Simulation summary

According to ωB97M-V//ωB97X-D3(BJ), gaseous La(allyl)3 (name: tris(allyl)lanthanum) has a C 2p share of the orbital emptied by vertical ionization of 85 %, a La 5d share of the orbital emptied by vertical ionization of 10 % and a root-mean-square radius of the orbital emptied by vertical ionization of 2.1 Å.
At the ωB97M-V//ωB97X-D3(BJ) level, gaseous YCp2Br (name: bromobis(cyclopentadienyl)yttrium) shows a C 2p share of the orbital emptied by vertical ionization of 73 %, a Br 4p share of the orbital emptied by vertical ionization of 23 % and a root-mean-square radius of the orbital emptied by vertical ionization of 2.8 Å.